Calculated properties

KMnVF6 in P312, (11-20) facet, thickness t = 5.5 Å / r²SCAN / magnetic moment: 0.78 μ_B/atom
TiCuSb in I4/mmm, (001) surface, 6.7 Å film / r²SCAN / workfunction: 3.71 eV
HfZrNi12Sb2 in I4/mmm / PBEsol / volume: 12.5 Å³ per atom
Heusler NbNi2Ga in Fm-3m / MACE-MPA-0 (machine-learned potential) / volume: 13.5 Å³ per atom
Sr2IrNiO6 in I4/m, (100) facet, thickness t = 5.5 Å / LDA / magnetic moment: 0.24 μ_B/atom
Hf2Sn2S3Se5 in P3m1, neutral Hf_i, 36 atoms per supercell, pure elements as reference / LDA (remark: doubtful: it includes the strain energy of another functional's geometry) / defect formation energy: -2.79 eV
Sn3Te2S2 in C2/m / r²SCAN (remark: doubtful: it includes the strain energy of another functional's geometry) / E_form: -0.31 eV atom⁻¹
LaNi2Ga in P63/mmc, (10-10) facet, thickness t = 10.8 Å / PBEsol / workfunction: 3.52 eV
Au12Zn3Cu in Im-3m / r²SCAN / volume: 16.6 Å³ per atom
HfNb3WC5 in R3m, neutral V_C (site 4 of 5), 40 atoms per supercell, pure elements as reference / OFR2 (remark: doubtful: it includes the strain energy of another functional's geometry) / defect formation energy: -0.12 eV
PdPtGe in P63mc / PBEsol / lowest zone-centre optic mode frequency (negative when imaginary): 79.36 cm⁻¹
Ba3Mg2Al7 in R-3m / r2SCAN+SOC / DOS within ~0.4 eV of EF: 0.431 states/eV per atom
Cs2InCrI6 in Fm-3m / PBEsol (remark: not the ground state) / maximum site-projected spin moment: 3.069 μ_B
Y2PtAl in P4/mmm, (110) surface, 10.0 Å film / SG4 / DOS within ~0.2 eV of EF: 0.617 states/eV per atom
A15 V3Al, Re_Al, with 25% rhenium / PBEsol+DMFT / largest persistent d-electron local moment in the paramagnet: 0.298 μ_B / max. instantaneous d moment: 1.902 μ_B
RhPt2 in I41/amd, (001) surface, 5.8 Å film / r2SCAN+rVV10 / DOS within ~0.2 eV of EF: 1.864 states/eV per atom